DFT results

[optB86b-vdW] 5-layer stack of MoS2 in AbA BcB CbC BcB CbC stacking, sites lettered from the bottom, anions in capitals (remark: not checked against measurements): lattice parameter fixed to that of the isolated monolayer = 3.161 Å, interlayer adhesion energy per interface = 25.31 meV/Å², electrostatic potential of the top vacuum region relative to the bottom one = -58.2 mV, out-of-plane polarization P_2D (positive upward) = -0.515 pC/m
[rev-vdW-DF2] 5-layer stack of GaS in AbbA BccB AbbA BccB AbbA stacking, sites lettered from the bottom, anions in capitals (remark: not checked against measurements): lattice parameter fixed to that of the isolated monolayer = 3.600 Å, interlayer adhesion energy per interface = 15.91 meV/Å², electrostatic potential of the top vacuum region relative to the bottom one = 0.0 mV, out-of-plane polarization P_2D (positive upward) = 0.000 pC/m
[r2SCAN+rVV10] a stack of MoS2, WS2 and MoS2 (bottom to top) in AbA BcB CaC stacking, sites lettered from the bottom, anions in capitals, strained to a common lattice (remark: not checked against measurements): unit-cell parameter = 3.172 Å, isotropic in-plane strain imposed on the MoS₂ layer = 0.02 %, isotropic in-plane strain imposed on the WS₂ layer = -0.04 %, interlayer adhesion energy per interface = 21.89 meV/Å², electrostatic potential of the top vacuum region relative to the bottom one = -108.9 mV, out-of-plane polarization P_2D (positive upward) = -0.964 pC/m
[optB86b-vdW] parallel InSe bilayer along the AbbA BccB → AbbA CaaC sliding path, at -1% biaxial strain, sites lettered from the bottom, anions in capitals (remark: not checked against measurements): lattice constant set equal to that of the correspondingly strained monolayer = 3.982 Å, change in the electrostatic potential discontinuity, top-side minus bottom-side vacuum = 27.1 mV, 2D switchable OOP polarization (half the absolute change in dipole moment per area) = 0.120 pC/m, C11 (2D, monolayer) = 56.0 N/m, C12 (2D, monolayer) = 16.4 N/m